Calculated properties

Calculations on Rb₂CaMgSb₂ (P4̄m2) with DFT (PBEsol) yield a lowest ω_opt(Γ) (< 0 if imaginary) of 58.00 1/cm.